Simulation summary

LAK gives Heusler MgNi<sub>2</sub>In (remark: not checked against measurements) a ρ₀ × λ, isotropic constant electron mean free path of 7.66 ×10⁻¹⁶ Ω m². PBEsol gives Pt3Bi2Se2 [I213] (r2SCAN structure) a ρ₀ × λ, isotropic constant electron mean free path of 32.6 ×10⁻¹⁶ Ω m². r2SCAN+SOC gives tetragonal MgRuSn<sub>4</sub> [I4/mcm] (r2SCAN structure) a (ρ₀λ)_a, constant mean free path of 78.0 ×10⁻¹⁶ Ω m², a c-axis ρ₀λ figure of merit in the constant-mean-free-path approximation of 24.8 ×10⁻¹⁶ Ω m² and a resistivity × mean free path (constant MFP, based on direction-averaged conductivity) of 45.4 ×10⁻¹⁶ Ω m². LAK gives orthorhombic LaCuGe<sub>2</sub> [Cmcm] (r2SCAN structure, axes c < a < b) a (ρ₀λ)_a, constant mean free path of 20.3 ×10⁻¹⁶ Ω m², a ρλ along the b axis at constant λ of 40.4 ×10⁻¹⁶ Ω m², a c-axis ρ₀λ figure of merit in the constant-mean-free-path approximation of 23.5 ×10⁻¹⁶ Ω m² and a resistivity × mean free path (constant MFP, based on direction-averaged conductivity) of 25.7 ×10⁻¹⁶ Ω m². r2SCAN+SOC gives β-zirconium monosilicide (remark: not checked against measurements) a (ρ₀λ)_a, constant mean free path of 26.5 ×10⁻¹⁶ Ω m², a ρλ along the b axis at constant λ of 24.0 ×10⁻¹⁶ Ω m², a c-axis ρ₀λ figure of merit in the constant-mean-free-path approximation of 21.1 ×10⁻¹⁶ Ω m² and a ρλ averaged over directions at constant λ of 23.7 ×10⁻¹⁶ Ω m². r²SCAN predicts that CsCl-type LuHg [Pm-3m] (r2SCAN structure) has a ρ₀ × λ, isotropic constant electron mean free path of 12.0 ×10⁻¹⁶ Ω m². r2SCAN+SOC predicts that Ba [Cmcm] (r2SCAN structure, axes a < c < b) (remark: the structure isn't fully relaxed; the lattice has imaginary phonons at 295 K in one or more functionals) has a (ρ₀λ)_a, constant mean free path of 32.9 ×10⁻¹⁶ Ω m², a ρλ along the b axis at constant λ of 35.7 ×10⁻¹⁶ Ω m², a c-axis ρ₀λ figure of merit in the constant-mean-free-path approximation of 32.2 ×10⁻¹⁶ Ω m² and a resistivity × mean free path (constant MFP, based on direction-averaged conductivity) of 33.5 ×10⁻¹⁶ Ω m². r²SCAN gives indium(II) telluride-II (r2SCAN structure) (remark: without dispersion, so weakly bound layers or chains may lie too far apart) a ρ₀ × λ, isotropic constant electron mean free path of 12.2 ×10⁻¹⁶ Ω m². r²SCAN gives hexagonal Zr<sub>5</sub>AgPb<sub>3</sub> [P6<sub>3</sub>/mcm] (r2SCAN structure) a (ρ₀λ)_a, constant mean free path of 42.2 ×10⁻¹⁶ Ω m², a c-axis ρ₀λ figure of merit in the constant-mean-free-path approximation of 10.8 ×10⁻¹⁶ Ω m² and a resistivity × mean free path (constant MFP, based on direction-averaged conductivity) of 21.4 ×10⁻¹⁶ Ω m². r2SCAN+SOC gives 3R-Nb<sub>2</sub>CS<sub>2</sub> (r2SCAN structure) (remark: without dispersion, so weakly bound layers or chains may lie too far apart) a (ρ₀λ)_a, constant mean free path of 13.4 ×10⁻¹⁶ Ω m², a c-axis ρ₀λ figure of merit in the constant-mean-free-path approximation of 176 ×10⁻¹⁶ Ω m² and a resistivity × mean free path (constant MFP, based on direction-averaged conductivity) of 19.4 ×10⁻¹⁶ Ω m². r²SCAN gives cubic Ni<sub>2</sub>ZnGe [Fm-3m] (remark: not checked against measurements) a ρ₀ × λ, isotropic constant electron mean free path of 7.18 ×10⁻¹⁶ Ω m². r²SCAN predicts that tetragonal YNi<sub>4</sub>As<sub>2</sub> [P4<sub>2</sub>/mnm] (r2SCAN structure) has a (ρ₀λ)_a, constant mean free path of 21.5 ×10⁻¹⁶ Ω m², a c-axis ρ₀λ figure of merit in the constant-mean-free-path approximation of 11.7 ×10⁻¹⁶ Ω m² and a resistivity × mean free path (constant MFP, based on direction-averaged conductivity) of 16.8 ×10⁻¹⁶ Ω m². r2SCAN+SOC predicts that B19 AuCd (remark: not checked against measurements) has a (ρ₀λ)_a, constant mean free path of 9.01 ×10⁻¹⁶ Ω m², a ρλ along the b axis at constant λ of 9.50 ×10⁻¹⁶ Ω m², a c-axis ρ₀λ figure of merit in the constant-mean-free-path approximation of 9.86 ×10⁻¹⁶ Ω m² and a ρλ averaged over directions at constant λ of 9.45 ×10⁻¹⁶ Ω m². r2SCAN+SOC predicts that tetragonal La<sub>2</sub>H<sub>5</sub> [I4<sub>1</sub>/amd] (r2SCAN structure) has a (ρ₀λ)_a, constant mean free path of 51.2 ×10⁻¹⁶ Ω m², a c-axis ρ₀λ figure of merit in the constant-mean-free-path approximation of 27.5 ×10⁻¹⁶ Ω m² and a resistivity × mean free path (constant MFP, based on direction-averaged conductivity) of 39.8 ×10⁻¹⁶ Ω m². LAK predicts that orthorhombic Y<sub>3</sub>Pt<sub>2</sub>Ga<sub>9</sub> [Immm] (r2SCAN structure, axes a < b < c) has a (ρ₀λ)_a, constant mean free path of 16.0 ×10⁻¹⁶ Ω m², a ρλ along the b axis at constant λ of 18.1 ×10⁻¹⁶ Ω m², a c-axis ρ₀λ figure of merit in the constant-mean-free-path approximation of 35.4 ×10⁻¹⁶ Ω m² and a resistivity × mean free path (constant MFP, based on direction-averaged conductivity) of 20.5 ×10⁻¹⁶ Ω m². r2SCAN+SOC gives Fe2P-type Pt<sub>2</sub>Ge (r2SCAN structure) a (ρ₀λ)_a, constant mean free path of 28.4 ×10⁻¹⁶ Ω m², a c-axis ρ₀λ figure of merit in the constant-mean-free-path approximation of 15.2 ×10⁻¹⁶ Ω m² and a resistivity × mean free path (constant MFP, based on direction-averaged conductivity) of 22.0 ×10⁻¹⁶ Ω m². LAK predicts that orthorhombic YCoSi<sub>2</sub> [Cmcm] (r2SCAN structure, axes c < a < b) has a (ρ₀λ)_a, constant mean free path of 11.2 ×10⁻¹⁶ Ω m², a ρλ along the b axis at constant λ of 34.4 ×10⁻¹⁶ Ω m², a c-axis ρ₀λ figure of merit in the constant-mean-free-path approximation of 8.70 ×10⁻¹⁶ Ω m² and a resistivity × mean free path (constant MFP, based on direction-averaged conductivity) of 12.9 ×10⁻¹⁶ Ω m². r2SCAN+SOC gives hexagonal LaMg<sub>4</sub>Cu [P-62m] (r2SCAN structure) a (ρ₀λ)_a, constant mean free path of 36.6 ×10⁻¹⁶ Ω m², a c-axis ρ₀λ figure of merit in the constant-mean-free-path approximation of 9.90 ×10⁻¹⁶ Ω m² and a resistivity × mean free path (constant MFP, based on direction-averaged conductivity) of 19.3 ×10⁻¹⁶ Ω m². r2SCAN+SOC predicts that Ti2Pd3 [Cmcm] (r2SCAN structure, axes c < b < a) has a (ρ₀λ)_a, constant mean free path of 22.2 ×10⁻¹⁶ Ω m², a ρλ along the b axis at constant λ of 16.0 ×10⁻¹⁶ Ω m², a c-axis ρ₀λ figure of merit in the constant-mean-free-path approximation of 14.6 ×10⁻¹⁶ Ω m² and a resistivity × mean free path (constant MFP, based on direction-averaged conductivity) of 17.0 ×10⁻¹⁶ Ω m². LAK gives monoclinic Re<sub>3</sub>P<sub>4</sub> [C2/m] (r2SCAN structure, axes b < c < a) a resistivity × mean free path (constant MFP, based on direction-averaged conductivity) of 19.3 ×10⁻¹⁶ Ω m². HSE06 gives hafnium indium carbide MAX phase (r2SCAN structure) a (ρ₀λ)_a, constant mean free path of 15.3 ×10⁻¹⁶ Ω m², a c-axis ρ₀λ figure of merit in the constant-mean-free-path approximation of 65.3 ×10⁻¹⁶ Ω m² and a resistivity × mean free path (constant MFP, based on direction-averaged conductivity) of 20.6 ×10⁻¹⁶ Ω m². LAK gives cubic Hf<sub>3</sub>Au<sub>2</sub>Al [Fd-3m] (r2SCAN structure) a ρ₀ × λ, isotropic constant electron mean free path of 27.8 ×10⁻¹⁶ Ω m². r2SCAN+SOC gives cubic Na<sub>3</sub>AgIn<sub>2</sub> [Fd-3m] (r2SCAN structure) a ρ₀ × λ, isotropic constant electron mean free path of 34.3 ×10⁻¹⁶ Ω m². r2SCAN+SOC predicts that Ir (iridium) (r2SCAN structure) has a ρ₀ × λ, isotropic constant electron mean free path of 3.94 ×10⁻¹⁶ Ω m². HSE06 predicts that Ru2B3 [P63/mmc] (r2SCAN structure) has a (ρ₀λ)_a, constant mean free path of 13.1 ×10⁻¹⁶ Ω m², a c-axis ρ₀λ figure of merit in the constant-mean-free-path approximation of 19.6 ×10⁻¹⁶ Ω m² and a resistivity × mean free path (constant MFP, based on direction-averaged conductivity) of 14.7 ×10⁻¹⁶ Ω m². PBEsol predicts that orthorhombic La<sub>3</sub>B<sub>2</sub>N<sub>4</sub> [Immm] (r2SCAN structure, axes a < b < c) has a (ρ₀λ)_a, constant mean free path of 35.2 ×10⁻¹⁶ Ω m², a ρλ along the b axis at constant λ of 34.4 ×10⁻¹⁶ Ω m², a c-axis ρ₀λ figure of merit in the constant-mean-free-path approximation of 69.4 ×10⁻¹⁶ Ω m² and a resistivity × mean free path (constant MFP, based on direction-averaged conductivity) of 41.7 ×10⁻¹⁶ Ω m². r²SCAN predicts that monoclinic WAs<sub>2</sub> (tungsten diarsenide) [C2/m] (r2SCAN structure, axes b < c < a) has a resistivity × mean free path (constant MFP, based on direction-averaged conductivity) of 23.5 ×10⁻¹⁶ Ω m². r2SCAN+SOC predicts that tetragonal La<sub>2</sub>Ni<sub>5</sub>C<sub>3</sub> [P4/mbm] (r2SCAN structure) has a (ρ₀λ)_a, constant mean free path of 88.6 ×10⁻¹⁶ Ω m², a c-axis ρ₀λ figure of merit in the constant-mean-free-path approximation of 79.5 ×10⁻¹⁶ Ω m² and a resistivity × mean free path (constant MFP, based on direction-averaged conductivity) of 85.4 ×10⁻¹⁶ Ω m². r²SCAN gives Pt5ZnP [P4/mmm] (r2SCAN structure) a (ρ₀λ)_a, constant mean free path of 15.0 ×10⁻¹⁶ Ω m², a c-axis ρ₀λ figure of merit in the constant-mean-free-path approximation of 14.4 ×10⁻¹⁶ Ω m² and a resistivity × mean free path (constant MFP, based on direction-averaged conductivity) of 14.8 ×10⁻¹⁶ Ω m². r2SCAN+SOC gives hexagonal Zr<sub>5</sub>Sb<sub>3</sub>S [P6<sub>3</sub>/mcm] (r2SCAN structure) a (ρ₀λ)_a, constant mean free path of 33.6 ×10⁻¹⁶ Ω m², a c-axis ρ₀λ figure of merit in the constant-mean-free-path approximation of 16.4 ×10⁻¹⁶ Ω m² and a resistivity × mean free path (constant MFP, based on direction-averaged conductivity) of 24.9 ×10⁻¹⁶ Ω m². LAK predicts that hexagonal ZrRhSn [P-62m] (r2SCAN structure) has a (ρ₀λ)_a, constant mean free path of 260 ×10⁻¹⁶ Ω m², a c-axis ρ₀λ figure of merit in the constant-mean-free-path approximation of 12.7 ×10⁻¹⁶ Ω m² and a resistivity × mean free path (constant MFP, based on direction-averaged conductivity) of 34.6 ×10⁻¹⁶ Ω m². r²SCAN gives hexagonal SrHg<sub>3</sub> [P6<sub>3</sub>/mmc] (r2SCAN structure) a (ρ₀λ)_a, constant mean free path of 15.5 ×10⁻¹⁶ Ω m², a c-axis ρ₀λ figure of merit in the constant-mean-free-path approximation of 11.7 ×10⁻¹⁶ Ω m² and a resistivity × mean free path (constant MFP, based on direction-averaged conductivity) of 14.0 ×10⁻¹⁶ Ω m².